Computed values

amorphous In-Zn mixed oxide with a molar In-to-Zn ratio of 2:1, O atom (neighbours Zn at 2.08 Å (which has 5 O), In at 2.11 Å (6 O), In at 2.11 Å (5 O), In at 2.50 Å (6 O)), defect-free, melt-quenched sample 5; LAK ΔSCF on r²SCAN geometries (remark: not checked against measurements; a learned potential made the glass); O 1s core-level binding energy shift relative to the O average in the defect-free film: -0.01 eV
Cl diffusion along the coincidence interface of Rh(111) with β-Si3N4(0001), matched at 25:3 surface cells, rotated by 30°, Si3N4 strained by 2% and 2%; PBEsol (remark: the same calculation in r2SCAN missed its lab check; an idealized interface); E(substitutional Cl) − E(most stable Cl state there): 0.00 eV; energy of substitutional Cl paired with an Rh-site vacancy, relative to the lowest-energy Cl state there: 0.08 eV; energy of the Cl interstitial/interstitialcy relative to the lowest-energy Cl configuration there: 0.43 eV
hydrolysis of the Si–H bond of the silicon cluster model SiH(SiH3)(OH)-H in water, 3 additional explicit water molecules, pure water, associative mechanism; DLPNO-CCSD(T)/CBS//B3LYP-D4 plus ωB97M-V/SMD solvation (remark: this method missed its lab check); G(reactant complex) − G(separated reactants) at 25 °C: 18.2 kJ/mol; ΔG_IM relative to the sum of the isolated reactants (adduct intermediate, T = 25 °C): 105.2 kJ/mol; Gibbs energy change from the separated reactants to transition state 2 (Si–H bond scission accompanied by hydrogen transfer) at 25 °C: 114.7 kJ/mol; ΔG of the product complex vs. separated reactants (25 °C): -69.7 kJ/mol
2H-MoSe2 (P63/mmc) substitutionally doped with rhenium to 6.7×10²⁰ cm⁻³ (4.17% of the molybdenum sites), layered bulk, neutral dopants in a periodic supercell, undoped r2SCAN+rVV10 lattice parameters, without SOC; TASK on r²SCAN+rVV10 geometries (remark: not checked against measurements); free-electron density normalized to the dopant density (n/N_dop): 1